When Fm-3m CsF(100) on I4/mmm Ba3In2O6(001) is calculated with r2SCAN+rVV10, the separation work is 0.822 J/m2, the d_min (film–substrate) is 2.72 angstrom and the interface dipole potential is -0.979 eV.